Within HISS+SOC, a CsSnFBr2(010) slab in P2_1/m (13.1 Å slab) (remark: doubtful: the cells may differ in a second way, such as a distortion that only some of them made, so their differences needn't come from the stated change) is found to have a theoretical lowest direct bandgap of 4.182 eV.

Within HSE06, a neutral Nb vacancy (site 5 of 5) in Nb11W in Immm (36-atom cell, Nb-rich) (remark: doubtful: it includes the strain energy of another functional's geometry) is found to have an E_form of 3.4 eV.

Within r2SCAN+D3(BJ), Zn_Ga in In3GaAl4P8 in P3m1 (1/4 substitution) is found to have a substitution energy of 1.0 eV.

La substituting for Sr in SrPt2Zn3 in P6/mmm (1 in 6) was studied in r2SCAN+D3(BJ), where its substitution energy equals -0.6 eV.

Within r²SCAN, a neutral Si-on-Co antisite in Co4NiSi5 in P4/m (30-atom cell) (remark: doubtful: the run may have ended in a false, metastable or unconverged electronic or spin state) is found to have a N(E) within ~0.4 eV of EF of 0.413 states/eV per atom, a spin polarisation near the Fermi level of -15.52 %, a net μ_spin per cell of 2.448 Bohr magnetons and a maximum atom-resolved spin moment of 0.479 Bohr magnetons.

Ba substituting for Sc (8-fold site) in Sc5Si3 in P63/mcm (1 in 20) was studied in HSE06, where its N(E) within ~0.4 eV of EF equals 0.415 states/eV per atom.

Ga_Si in orthorhombic bismuth metasilicate in Cmc2_1 (1/4 substitution) was studied in evGW0@r2SCAN, where its theoretical largest gap near EF equals 2.321 eV and its theoretical energy separation between the highest filled and lowest empty states equals 1.697 eV.

Within HSE06, Cr substituting for Ge in Ni2Ge in P63/mmc (1 in 12) is found to have a spin polarisation near the Fermi level of -3.23 % and a maximum atom-resolved spin moment of 3.357 Bohr magnetons.

Ru_Rh (next to 8 Rh and 4 V) in VRh6Ga in P4/mmm (1/24 substitution) was studied in r²SCAN, where its unit-cell parameter a equals 3.793 angstrom, its lattice parameter c equals 7.569 angstrom, its mean dopant-site bond length (CN = 12) equals 2.649 angstrom and its per-atom volume change ΔV/V0 equals 0.000 %.

Within PBEsol, Si_Ga in Co2Ga2Sn in P-3m1 (Si doping level: 25%) is found to have a N(E) within ~0.4 eV of EF of 0.598 states/eV per atom.

Within HSE06, Rb2CaZn2Se2S2 in Cm is found to have a formation energy from the elements of -1.4 eV atom⁻¹.

V_Cu⁰ in CaAu10Cu2 in P-1 (supercell size: 26 atoms) was studied in r²SCAN, where its mean outward NN displacement Δr around the defect equals -0.037 angstrom and its maximum atomic displacement in the host lattice equals 0.070 angstrom.